First-principles data

At the r2SCAN meta-GGA level, dilute-limit Ga incorporation in MnP-type PdGe (Pnma) shows a heat of solution of Ga of -0.65 eV, a heat of solution of Ga at saturation of -0.07 eV and a change of volume by one atom of Ga of -1.4 Å³.
At the r2SCAN meta-GGA level, dilute-limit Ga incorporation in Co1 Fe1 (Fd-3m) shows a heat of solution of Ga of -0.33 eV, a heat of solution of Ga at saturation of 0.38 eV and a change of volume by one atom of Ga of 1.9 Å³.
At the r2SCAN meta-GGA level, dilute-limit Ga incorporation in Co1 Ni3 Si4 (Pm) shows a heat of solution of Ga of 0.07 eV, a heat of solution of Ga at saturation of 0.36 eV and a change of volume by one atom of Ga of 2.2 Å³.
At the r2SCAN meta-GGA level, a dilute Ga solute in D03 Fe3Co (Fm-3m) shows a heat of solution of Ga of -0.37 eV, a heat of solution of Ga at saturation of 0.07 eV and a change of volume by one atom of Ga of 2.3 Å³.
At the r2SCAN meta-GGA level, a dilute Ga solute in Zr3Si2 (P4/mbm) shows a heat of solution of Ga of -1.10 eV, a heat of solution of Ga at saturation of 0.03 eV and a change of volume by one atom of Ga of 2.6 Å³.
At the r2SCAN meta-GGA level, dilute-limit Ga incorporation in B2 Mo3 (P4/mbm) shows a heat of solution of Ga of 0.44 eV, a heat of solution of Ga at saturation of 1.18 eV and a change of volume by one atom of Ga of -2.1 Å³.
At the r2SCAN meta-GGA level, a dilute Ga solute in Ti4AlC3 (P63/mmc) shows a heat of solution of Ga of -0.60 eV, a heat of solution of Ga at saturation of 0.05 eV and a change of volume by one atom of Ga of -1.0 Å³.
At the r2SCAN meta-GGA level, a dilute Ga solute in TiGe (Pnma) shows a heat of solution of Ga of 0.02 eV, a heat of solution of Ga at saturation of 0.11 eV and a change of volume by one atom of Ga of 0.4 Å³.
At the r2SCAN meta-GGA level, dilute-limit Ga incorporation in C1 N7 Ti8 (Fm-3m) shows a heat of solution of Ga of 2.08 eV, a heat of solution of Ga at saturation of 2.08 eV and a change of volume by one atom of Ga of 0.4 Å³.
According to r2SCAN meta-GGA, dilute-limit Ga incorporation in Ge2 Y1 (Cmmm) has a heat of solution of Ga of -0.45 eV, a heat of solution of Ga at saturation of -0.30 eV, a change of volume by one atom of Ga of -2.5 Å³ and an excess of the heat at saturation over that from the element of 0.15 eV.